First-principles data

| crystal | space group | case | functional | remark | result |
|---|---|---|---|---|---|
| uncovered amorphous InGaZnO4 surface | - | etch step (*Cl)(*O)2ZnCl → the surface without it + ZnCl2(g) (ZnCl2 leaving; once the site has reacted with 2 HCl), in-plane supercell area: 1.16 nm2 | HSE06-D3(BJ)//r²SCAN+rVV10 | not checked against measurements; one patch of a glass that a learned potential made; other bonds change too | reaction energy to the separated products 1.94 eV |
| bond-breaking step that turns adsorbed SiH2CH3 into adsorbed SiHCH3 plus hydrogen adatom on Ni/Si-terminated NiSi(111) | - | - | RPBE//rev-vdW-DF2 | not checked against measurements | reaction energy E_rxn, non-interacting separate adsorbates -0.43 eV |
| Al vacancy on Al/Ta-terminated D022 Al3Ta(112) | - | unreconstructed surface | r²SCAN + transition-state theory with r²SCAN vibrations | this method missed its lab check on pure metals' adatoms; its lowest form is Ta vacancy plus Ta on Al's site | log10 of the defect diffusion coefficient in cm²/s at 300 °C perpendicular to [11-1] -17.6; log₁₀ δD (surface mass transport, cm³/s, 100 °C, across [11-1], stoichiometric) -50.3; log₁₀ δD (surface mass transport, cm³/s, 300 °C, across [11-1], stoichiometric) -35.8; log₁₀ δD (surface mass transport, cm³/s, 400 °C, across [11-1], stoichiometric) -31.8 |
| bixbyite In2O3 | Ia-3, #206 | complex formed by magnesium replacing indium and an indium-site vacancy, charge 0, spin 1, on the In site with 6 O at a mean 2.18 Å and the In site with 6 O at a mean 2.19 Å, about C1 symmetry, nucleus: In with 5 O at 2.09 to 2.16 Å, 2.97 Å from the atom with the most spin | DD-PBE0 on HSE06 geometries | the isotropic part lacks core polarization | ¹¹⁵In isotropic hyperfine constant -8.95 MHz; axial hyperfine parameter b for indium-115 (with A∥ = a + 2b) 0.73 MHz |